DFT results

Task: estimate the DFT (PBEsol) result for SrCa3Hf2Sn2O12 in P-4, no. 81.
Answer: formation energy from the elements -2.90 eV per atom